DFT results

Zn5S2Se2Te (I-4m2, tetragonal) by Stillinger-Weber (force field) => lowest zone-centre optic mode frequency (negative when imaginary) 54.25 cm^-1
Zn2Si2PAs3 (C2), +3% biaxial strain in the (001) plane, other dimensions held by DFT (r2SCAN) => calculated band gap 1.4 eV
MgTiGa2 (P4/mmm, tetragonal), under uniaxial strain of +0.8% in the [001] direction by DFT (r2SCAN) => a 4.069 Å, cell parameter along the c axis 3.925 Å, crystallographic density Dx 5.408 g/cm³, mean nearest-neighbor separation 2.827 Å, shortest Ti nearest-neighbour distance 2.827 Å, d_max from Ti to its first coordination shell 2.877 Å
As2Se3 (P-3m1), +2.4% biaxial strain in the (0001) plane, other dimensions held by optB86b-vdW (remark: without LO-TO splitting) => ω_max(Γ) 235 cm^-1